First-principles data

| compound | case | theory | remark | relative energy (on-surface oxygen taken as zero) [eV] |
|---|---|---|---|---|
| subsurface interstitial O under the Al-terminated RuAl(100) surface | the most weakly bound atom of an adsorbed layer of 9.8 O atoms/nm² (7 per cell), with the others left on the surface, most stable site 2.15 to 4.3 Å deep | RPBE on rescaled rev-vdW-DF2 geometries | the same calculation in rev-vdW-DF2 missed its lab check on pure metals; the layer reconstructs the surface, and other reconstructions may be lower | 2.67 |